DFT results

rev-vdW-DF2 predicts that an adlayer of TaCp on Al-terminated Al3Ta(110) (simulation cell of 1.4 nm² in the surface plane) (remark: not checked against measurements; a forced packing, past saturation) has a mean formation energy per adsorbate (5.0 per nm², against Ta(s), CH4(g) and H2(g)) of 6.02 eV.

rev-vdW-DF2 predicts that a layer of adsorbed F atoms on Si/Ti-terminated C54 TiSi2(131) (lattice parameters a < b < c) (simulation cell of 1.11 nm² in the surface plane) (remark: not checked against measurements) has a mean formation energy per adsorbate (0.9 per nm², against F2(g)) of -4.71 eV, a mean formation energy per adsorbate (3.6 per nm², against F2(g)) of -4.42 eV, a mean formation energy per adsorbate (5.4 per nm², against F2(g)) of -4.21 eV, a mean formation energy per adsorbate (7.2 per nm², against F2(g)) of -4.09 eV, a mean formation energy per adsorbate (9.0 per nm², against F2(g)) of -4.04 eV and a mean formation energy per adsorbate (10.9 per nm², against F2(g)) of -3.99 eV.

rev-vdW-DF2 gives surface-bound CN on the Si-terminated (112) plane of tetragonal-phase WSi2 (simulation cell of 1.24 nm² in the surface plane) (remark: not checked against measurements; the surface itself rearranges; at best metastable in rev-vdW-DF2; may be far too high, as forms that rebuild the surface were set aside) a mean formation energy per adsorbate (14.5 per nm², against CH4(g), NH3(g) and H2(g)) of 2.93 eV.

r²SCAN+rVV10//rev-vdW-DF2 gives surface-bound CH3C on the Si-terminated (112) plane of tetragonal-phase MoSi2 (simulation cell of 1.24 nm² in the surface plane) (remark: not checked against measurements) a mean formation energy per adsorbate (0.8 per nm², against CH4(g) and H2(g)) of 1.54 eV, a mean formation energy per adsorbate (2.4 per nm², against CH4(g) and H2(g)) of 1.50 eV and a mean formation energy per adsorbate (9.7 per nm², against CH4(g) and H2(g)) of 2.43 eV.